Simulation summary

GaN, Al atom occupying a Ga lattice site neighboring a Li atom occupying a Ga lattice site, charge -1, spin 1/2, about C1 symmetry, nucleus: Ga with 4 N at 1.93 to 1.96 Å, 1.94 Å from the atom with the most spin, the lower in isotropic coupling's size of 2 such by HSE06 hybrid DFT (remark: the isotropic part lacks core polarization) -> isotropic hyperfine parameter a(⁶⁹Ga) -93.2 MHz, b(⁶⁹Ga) (axial hf term, A∥ = a + 2b) 0.37 MHz
monoclinic Ga$_{2}$O$_{3}$, Ag atom occupying a Ga lattice site, charge -1, spin 1/2, on the Ga site with 6 O at a mean 2.00 Å, about C1 symmetry, nucleus: Ga with 6 O at 1.95 to 2.10 Å, 3.14 Å from the atom with the most spin by PBEsol on HSE06 geometries (remark: the isotropic part lacks core polarization) -> isotropic hyperfine parameter a(⁶⁹Ga) -20.7 MHz, b(⁶⁹Ga) (axial hf term, A∥ = a + 2b) -0.33 MHz